First-principles data

CaIrSb (Pnma) by r²SCAN -> atomic volume 21.6 Å³/atom
Li$_{6}$Zr$_{4}$S$_{11}$ (P$\bar{1}$, No. 2) by r²SCAN -> atomic volume 18.8 Å³/atom
post-perovskite NaIrO$_{3}$ by GGA-PBEsol -> net magnetic moment μ 0.00 μ_B/atom
KBaIrH$_{6}$ (P4/nmm, No. 129) by r²SCAN -> crystal density 4.68 g/cm3, cohesive energy 3.31 eV atom⁻¹
OsHgZn2 (I4/mmm) by GGA-PBEsol -> crystal density 14.50 g/cm3, DOS at the Fermi level 0.39 per eV per atom
beryllium fluoride (P6/m, No. 175) by r2SCAN+rVV10 -> crystal density 1.71 g/cm3, formation energy with respect to competing phases 25 meV/atom, cohesive energy 5.39 eV atom⁻¹ [experiment: BeF2 (amorphous, glass): density 1.99 g/cm³; BeF2 (phase not stated): cohesive energy 359.4 kcal/mol (experimental atomization energy per formula unit)]
α-lanthanum disulfide by HSE -> calculated E$_{g}$ 1.26 eV
Li$_{3}$Zn (Fm$\bar{3}$m, No. 225) by r²SCAN -> crystal density 2.19 g/cm3, formation energy with respect to competing phases 27 meV/atom, cohesive energy 1.63 eV atom⁻¹, DOS at the Fermi level 0.43 per eV per atom